Calculated properties

| Crystal | System | Functional | Remark | Vertical trap level above EV of Si0.5Ge0.5, charge state 0 → -1 [eV] | Lattice relaxation energy following the vertical 0 → -1 transition [eV] | Vertical trap level above EV of Si0.5Ge0.5, charge state -1 → 0 [eV] | Lattice relaxation energy following the vertical -1 → 0 transition [eV] | Mass-weighted structural difference between the equilibrium geometries in charge states 0 and -1 [amu^½ Å] |
|---|---|---|---|---|---|---|---|---|
| vacant Ge site near the interface between a SiO2 layer and the underlying Si0.5Ge0.5(001) held at the in-plane lattice constant of Si | distance into Si0.5Ge0.5 from interface 1: 6.4 Å, first coordination shell of 2 Ge and 2 Si | HSE06 | one site in one model; a nearby site is lower; a lower state of another sort isn't counted; this method missed its lab check | 0.34 | 0.15 | 0.04 | 0.15 | 2.4 |